Computed values

At the transition-state theory on optB88-vdW//r2SCAN+rVV10 level, the reaction SiH2(NEt2)2 → SiH(NEt2)2* + H* (SiH2(NEt2)2 = bis(diethylamino)silane) on clean tungsten (110) surface (cell footprint 1.13 nm², gas pressure set to 10 Pa) (remark: r2SCAN+rVV10 missed its lab check on sticking probabilities) shows a log10 kr (reverse reaction, kr in s⁻¹) at 250 °C of 10.1 and a log10 of the reaction probability at 250 °C of 0.0.

According to transition-state theory on rev-vdW-DF2//r2SCAN+rVV10, the reaction Mo(PhEt)2 → Mo(PhEt)* + PhEt* (Mo(PhEt)2 = bis(ethylbenzene)molybdenum) at a full inhibitor layer of bis(dimethylamino)dimethylsilane (bound by SiMe2(NMe2)2 → SiC4H12N* + C2H6N*; 1.1 per nm²), less one molecule per cell, on bare TiN(100) (1.78 nm² cell, gas at 10 Pa) (remark: not checked against measurements; from a constrained structure, not a true saddle; with estimated vibrations) has a log10 kr (reverse reaction, kr in s⁻¹) at 250 °C of 3.0.